Calculated properties

r2SCAN meta-GGA run on Au2MgCa2 (P4/mbm) finished: magnitude of the Mg quadrupole coupling constant = 5.61 MHz, highest NQR transition frequency for Mg = 1.68 MHz
r2SCAN meta-GGA run on CuScSnS3 (P21/m) finished: magnitude of the Sc quadrupole coupling constant = 5.74 MHz, highest NQR transition frequency for Sc = 1.10 MHz, Sn-site Vzz = -4.87 ×10²¹ V/m², EFG asymmetry parameter η at the Sn site = 0.91
r2SCAN meta-GGA run on AlTaMn2 (P4/mmm) finished: magnitude of the Ta quadrupole coupling constant = 607 MHz, highest NQR transition frequency for Ta = 130 MHz, Al-site Vzz = 1.55 ×10²¹ V/m², EFG asymmetry parameter η at the Al site = 0.00, magnitude of the Al quadrupole coupling constant = 5.51 MHz, highest NQR transition frequency for Al = 1.65 MHz
r2SCAN+U run on WVAlO6 (P-31c) finished: magnitude of the V quadrupole coupling constant = 9.76 MHz, highest NQR transition frequency for V = 2.09 MHz, W-site Vzz = 13.9 ×10²¹ V/m², EFG asymmetry parameter η at the W site = 0.00, O-site Vzz = 3.29 ×10²¹ V/m², EFG asymmetry parameter η at the O site = 0.77
r2SCAN+U run on OsNiNa2O6 (P2_1/c) finished: magnitude of the Ni quadrupole coupling constant = 1.30 MHz, highest NQR transition frequency for Ni = 0.692 MHz
r2SCAN meta-GGA run on Sc2Ni3Zn4 (Fmmm) finished: magnitude of the Zn quadrupole coupling constant = 10.4 MHz, highest NQR transition frequency for Zn = 2.78 MHz
r2SCAN meta-GGA run on GaNbZr2 (P4/mmm) finished: magnitude of the Nb quadrupole coupling constant = 45.4 MHz, highest NQR transition frequency for Nb = 7.56 MHz, Ga-site Vzz = -4.01 ×10²¹ V/m², EFG asymmetry parameter η at the Ga site = 0.00, magnitude of the Ga quadrupole coupling constant = 16.6 MHz, highest NQR transition frequency for Ga = 8.28 MHz
r2SCAN+U run on Ca2MnTaO6 (P-1) finished: magnitude of the Mn quadrupole coupling constant = 31.2 MHz, highest NQR transition frequency for Mn = 9.32 MHz, Ta-site Vzz = -16.1 ×10²¹ V/m², EFG asymmetry parameter η at the Ta site = 0.47, magnitude of the Ta quadrupole coupling constant = 1236 MHz, highest NQR transition frequency for Ta = 259 MHz
r2SCAN+rVV10 run on Li2SrSiTe4 (I-42m) finished: magnitude of the Sr quadrupole coupling constant = 7.59 MHz, highest NQR transition frequency for Sr = 1.27 MHz, Si-site Vzz = 0.36 ×10²¹ V/m², EFG asymmetry parameter η at the Si site = 0.00, Te-site Vzz = 46.4 ×10²¹ V/m², EFG asymmetry parameter η at the Te site = 0.14
r2SCAN meta-GGA run on NiCoV2 (P4/mmm) finished: magnitude of the Co quadrupole coupling constant = 2.23 MHz, highest NQR transition frequency for Co = 0.478 MHz, Ni-site Vzz = -0.43 ×10²¹ V/m², EFG asymmetry parameter η at the Ni site = 0.00, magnitude of the Ni quadrupole coupling constant = 1.68 MHz, highest NQR transition frequency for Ni = 0.840 MHz
r2SCAN meta-GGA run on NbLi6RbO6 (R-3m) finished: magnitude of the Li quadrupole coupling constant = 0.228 MHz, highest NQR transition frequency for Li = 0.116 MHz, Nb-site Vzz = 5.03 ×10²¹ V/m², EFG asymmetry parameter η at the Nb site = 0.00, magnitude of the Nb quadrupole coupling constant = 38.9 MHz, highest NQR transition frequency for Nb = 6.49 MHz
r2SCAN meta-GGA run on KTh2P3O12 (C2/c) finished: magnitude of the Th quadrupole coupling constant = 1910 MHz, highest NQR transition frequency for Th = 512 MHz